Calculated properties

## monoclinic SrCaU2O8 [No. 12]
r2SCAN results
calculated band gap: 2.37 eV

## BaMg5Ge3 [Cmcm]
r2SCAN results
calculated band gap: 0.00 eV

## rhombohedral Y4O4TeF2 [No. 166]
G0W0 with spin-orbit coupling results
calculated band gap: 2.14 eV

## trigonal Hf2CI2 [No. 165]
HSE06 results
calculated band gap: 0.00 eV

## tetragonal Nb2In4Al [No. 127]
r2SCAN results
calculated band gap: 0.00 eV

## Tb2Al2Si3 [R-3m]
r2SCAN results
remark: 4f levels left out
calculated band gap: 0.00 eV

## monoclinic AgCd3Pd(PO4)3 [No. 15]
r2SCAN+rVV10 results
calculated band gap: 1.51 eV

## tetragonal TlF [No. 129]
HSE06 results
calculated band gap: 3.11 eV

## La4CuAl3O12 [P21/c]
HSE06 results
calculated band gap: 2.25 eV

## orthorhombic Ra3GaN3 [No. 62]
r2SCAN results
calculated band gap: 0.61 eV

## trigonal Cd3(OH)2Cl4 [No. 156]
HSE06+D3 results
calculated band gap: 2.85 eV

## 1T-MnO2 [No. 164]
r2SCANh results
calculated band gap: 3.26 eV
observed: MnO2 (phase not stated): band gap = 0.25 eV

## half-Heusler TiPtGe [F-43m]
r2SCAN+rVV10 results
calculated band gap: 1.10 eV

## rhombohedral CrSnTe2 [No. 166]
r2SCAN+rVV10 results
calculated band gap: 0.00 eV

## monoclinic AgMo2(PO4)3 [No. 5]
r2SCAN+U results
calculated band gap: 1.45 eV

## trigonal Tl23Hg(P2O7)6 [No. 143]
HSE06 results
calculated band gap: 1.38 eV

## triclinic Ca4SiN4 [No. 2]
HSE06 results
calculated band gap: 2.69 eV

## orthorhombic CaPtSiO5 [No. 55]
HSE06 results
calculated band gap: 3.14 eV

## Mg12Sb6ON17 [P1]
r2SCANh results
calculated band gap: 1.23 eV

## tetragonal Au2MoO4 [No. 125]
HSE06 results
calculated band gap: 1.77 eV

## orthorhombic Ba2LuH3O2 [No. 66]
DD-r2SCANH with spin-orbit coupling results
calculated band gap: 5.01 eV

## orthorhombic ZnBeSe2 [No. 31]
HSEsol results
calculated band gap: 3.43 eV

## rhombohedral Y2Bi12PtRuO24 [No. 148]
r2SCAN results
calculated band gap: 0.86 eV

## triclinic Li18(AsO5)(AsO4)5 [No. 1]
HSE06 results
calculated band gap: 5.31 eV

## CuZn2GaS4 [I-42m]
r2SCAN results
calculated band gap: 1.75 eV

## orthorhombic SmZrO2N [No. 31]
HSE06 results
remark: 4f levels left out
calculated band gap: 3.76 eV

## GaAs
an optimally tuned hybrid with spin-orbit coupling results
calculated band gap: 1.25 eV
observed: band gap = 1.42 eV (cubic, direct)

## rhombohedral BaSrS2 [No. 166]
HSE06 results
calculated band gap: 3.20 eV

## cubic Zn15GeTe16 [No. 217]
HSE06 results
calculated band gap: 1.56 eV

## orthorhombic Mo2SiSe2S4 [No. 35]
HSE06 results
calculated band gap: 2.12 eV

## tetragonal GeSe2 [No. 137]
r2SCAN+rVV10 results
calculated band gap: 0.82 eV
observed: GeSe2 (amorphous): optical gap = 2.24 eV (298 K, approximate)

## SrLa2Se4 [I-42d]
HSE06 results
calculated band gap: 2.66 eV